Calculations on ordered HfNiGe0.5Si1.5 [Pm] with PBE yield a density of states within about 0.2 eV of the Fermi level of 0.545 states/eV per atom.
Calculations on PdPtSi2 [P21/m] with PBE yield a density of states within about 0.2 eV of the Fermi level of 0.251 states/eV per atom.
Calculations on NbTiSiGe [Pm] (on the lattice of ZrTiSiGe) with LDA yield a density of states within about 0.2 eV of the Fermi level of 0.617 states/eV per atom.
Calculations on CrMoB8 [C2/m] with RPBE yield a density of states within about 0.2 eV of the Fermi level of 0.105 states/eV per atom.
With PBE, we obtain for D022 NbAl3 [I4/mmm] a density of states within about 0.2 eV of the Fermi level of 0.133 states/eV per atom.
Calculations on SrCu2Sb2 [P4/nmm] (+0.5% biaxial strain in the (001) plane) with rev-vdW-DF2 yield a density of states within about 0.2 eV of the Fermi level of 0.325 states/eV per atom, an energy relative to the unstrained cell of 0.376 meV/atom and a mean in-plane stress, positive in tension of 0.406 GPa.
With PBEsol, we obtain for MnNbSb2 [P-3m1] a density of states within about 0.2 eV of the Fermi level of 0.653 states/eV per atom, a mean Fermi velocity of 2.889 10⁵ m/s, a spin polarisation near the Fermi level of -27.78 % and a largest spin moment on one atom of 3.134 μB.
Calculations on Ni3Ga [Pm-3m] (on the lattice of Ni3Si) with rSCAN yield a density of states within about 0.2 eV of the Fermi level of 0.576 states/eV per atom, a mean Fermi velocity of 3.159 10⁵ m/s, a spin polarisation near the Fermi level of -60.49 % and a largest spin moment on one atom of 0.369 μB.
With WC, we obtain for ordered Hf0.5Ti0.5GeSi [C2] (+2.4% biaxial strain in the (001) plane) a density of states within about 0.2 eV of the Fermi level of 0.344 states/eV per atom.
With PBE, we obtain for Ag3Cu3AlSn [Pm] (+3.6% biaxial strain in the (001) plane, other dimensions held) a density of states within about 0.2 eV of the Fermi level of 0.295 states/eV per atom.
Calculations on Pt2GaAl2 [P3m1] with r2SCAN yield a density of states within about 0.2 eV of the Fermi level of 0.165 states/eV per atom.
With PBEsol, we obtain for Hf3CN2 [P-3m1] (-1.6% biaxial strain in the (0001) plane) a density of states within about 0.2 eV of the Fermi level of 0.266 states/eV per atom.
Calculations on FeCoPtNi [Pmmm] (+1.6% biaxial strain in the (001) plane) with SCAN yield a density of states within about 0.2 eV of the Fermi level of 0.450 states/eV per atom, a mean Fermi velocity of 4.845 10⁵ m/s, a spin polarisation near the Fermi level of -33.69 % and a largest spin moment on one atom of 3.250 μB.
With rVV10, we obtain for 1T-PdTe2 (at 6 GPa) a density of states within about 0.2 eV of the Fermi level of 0.508 states/eV per atom and a mean Fermi velocity of 6.864 10⁵ m/s.
Calculations on La2PdNiGa4 [Amm2] (+1% uniaxial strain along [010]) with PBEsol yield a density of states within about 0.2 eV of the Fermi level of 0.672 states/eV per atom, an energy relative to the unstrained cell of 0.745 meV/atom and a uniaxial stress, positive in tension of 1.275 GPa.
Calculations on Cr2HfCN2 [I4/mmm] (+2.25% shear strain between [110] and [001]) with PBE (remark: not the ground state) yield a density of states within about 0.2 eV of the Fermi level of 0.578 states/eV per atom, a spin polarisation near the Fermi level of 63.29 %, a largest spin moment on one atom of 2.547 μB, an energy relative to the unstrained cell of 2.126 meV/atom and a shear stress of 2.954 GPa.
With r2SCAN, we obtain for CdGePCl [P3m1] a density of states within about 0.2 eV of the Fermi level of 0.229 states/eV per atom.
Calculations on RuCuTi2 [P4/mmm] (on the lattice of RuCuAl2) with rev-vdW-DF2 yield a density of states within about 0.2 eV of the Fermi level of 0.900 states/eV per atom and a mean Fermi velocity of 2.727 10⁵ m/s.
Calculations on ZrTi2N3 [Immm] (-0.5% biaxial strain in the (001) plane) with r2SCAN yield a density of states within about 0.2 eV of the Fermi level of 0.410 states/eV per atom, an energy relative to the unstrained cell of 0.985 meV/atom and a mean in-plane stress, positive in tension of -2.807 GPa.
Calculations on Li2PbNAs [P4/mmm] (+0.5% biaxial strain in the (001) plane) with WC yield a density of states within about 0.2 eV of the Fermi level of 0.586 states/eV per atom.
With vdW-DF, we obtain for Hf2ZrSi2N5 [I4/mmm] a density of states within about 0.2 eV of the Fermi level of 0.343 states/eV per atom.
With PBE, we obtain for Ag3Cu3SnGe [Pmm2] (on the lattice of Ag3Cu3SnSb) a density of states within about 0.2 eV of the Fermi level of 0.309 states/eV per atom.
Calculations on ordered Co2Hf0.5Zr0.5Si2 [C2/m] (+3% uniaxial strain along [100]) with r2SCAN yield a density of states within about 0.2 eV of the Fermi level of 0.436 states/eV per atom.
With PBEsol, we obtain for MnFeCo3Ni3 [R-3m] (+0.75% biaxial strain in the (0001) plane) a density of states within about 0.2 eV of the Fermi level of 1.190 states/eV per atom, a spin polarisation near the Fermi level of -14.46 %, a largest spin moment on one atom of 2.732 μB, an energy relative to the unstrained cell of 1.536 meV/atom and a mean in-plane stress, positive in tension of 3.483 GPa.